Computed values

gaseous MoH4Cl was studied in ωB97M-V//ωB97X-D3(BJ), where its ground-state spin multiplicity equals 2. Within r2SCAN, Fe migration by the vacancy mechanism in MoP (P-6m2) (on P's site, paired with a vacancy of P) is found to have a Bader charge of Fe (at the transition state) of 0.07 e, a magnetic moment of Fe (at the transition state) of 2.84 μB, a relaxation volume (at the transition state) of -1.0 Å³, a shortest Fe-Mo distance (at the transition state) of 2.52 Å and a shortest Fe-P distance (at the transition state) of 3.14 Å. SiH3(NiPr2) adsorbed on W(110), with half a layer of O in threefold hollows (2×1) (coverage 0.88 per nm², intact) was studied in r²SCAN+rVV10 (remark: at best metastable, as a reacted form is lower in r2SCAN+rVV10), where its deformation energy of the surface equals 0.11 eV, its deformation energy of the adsorbate equals 0.20 eV, its interaction energy of the deformed adsorbate and surface equals -1.45 eV and its nonlocal dispersion term of the adsorption energy equals -0.58 eV. hexagonal MoSi<sub>2</sub> (P6<sub>2</sub>22) (C40 phase, pure shear stress on the (11-21) plane in the [1-100] direction) was studied in RPBE (remark: treated as a metal, though r2SCAN gives it a small gap), where its true shear stress (at 1.4% shear strain) equals 2.24 GPa, its true shear stress (at 3.5% shear strain) equals 5.54 GPa, its true shear stress (at 7% shear strain) equals 10.7 GPa, its true shear stress (at 10.5% shear strain) equals 15.1 GPa, its true shear stress (at 14% shear strain) equals 18.6 GPa and its true shear stress (at 17.5% shear strain) equals 20.7 GPa. Within ωB97X-D3(BJ), the transition state of the gas-phase abstraction Rh(MeCp)(chd) + F → Rh(cyclo[CH2CHCHCHCHCH])(MeCp) + HF (doublet path; chd: 1,3-cyclohexadiene) is found to have a C-H distance (breaking bond) of 1.42 Å, a C-H Mayer bond order (breaking bond) of 0.44, a F-H distance (forming bond) of 1.14 Å and a F-H Mayer bond order (forming bond) of 0.48. Within PBEsol ΔSCF on r²SCAN+rVV10 geometries, an N atom (in C8H24N4Ta; bonded to 2 C and Ta, and to Ni of the surface) of reacted Ta(NMe2)5 (split into C8H24N4Ta (on Ni and Si) and C2H6N (on Ni and Si)) on clean (010) face of orthorhombic NiSi (Pnma, shortest axis b) (areal coverage of 0.44 per square nanometer) (remark: not checked against measurements; the thin slab distorts; the surface is metastable, as it has a lower form; other products may be lower) is found to have a core-level N 1s binding-energy shift (relative to N bonded to 2 C and Ta in gaseous Ta(NMe2)5, a mean over 5 such atoms, after adding the adsorbate-free surface's work function) of 1.07 eV. Within r2SCAN, a copper dopant on a lanthanum site in A-type La<sub>2</sub>O<sub>3</sub> (spin state with total moment 2 μB for defect charge +2 and 1 μB for defect charge +1) (remark: it has rearranged away from the named sites; the same atoms are lower as another defect; one charge would lose its carrier to a band; the host also self-traps holes; such energies were too low in their lab check) is found to have a vertical photoionization energy (hole release from charge +2) of 0.42 eV. the reaction CH3CH2OH* → CH3CH2O* + H* on Ru(0001) precovered with 0.6 cymene per nm² (1.59 nm² cell, cymene: p-cymene) was studied in harmonic transition-state theory on rev-vdW-DF2 (remark: this method missed its lab check on clean surfaces' barriers), where its log10 of the forward rate constant in s⁻¹ (200 °C) equals 9.7, its log10 of the forward rate constant in s⁻¹ (300 °C) equals 10.3, its log10 of the forward rate constant in s⁻¹ (400 °C) equals 10.7 and its log10 of the backward rate constant in s⁻¹ (300 °C, per site at unit coverages) equals 3.6.